Calculated properties

PBEsol gives the (10-10) surface of Sr2MgH6 (P-3m1) (18.7 Å film) a surface energy of 0.75 J/m2.
PBE predicts that the (001) surface of Au3In (Pmmn) (10.3 Å film) (remark: doubtful: it includes the strain energy of another functional's geometry) has a surface energy of 0.46 J/m2.
PBEsol gives the (010) facet of MoPt2-type VPt2 (No. 71) (film thickness 3.8 Å) a surface energy of 2.95 J/m2.
LDA gives the (11-20) surface of silver subfluoride (Ag2F) (P-3m1) (7.4 Å film) (remark: doubtful: it includes the strain energy of another functional's geometry) a surface energy of 0.98 J/m2.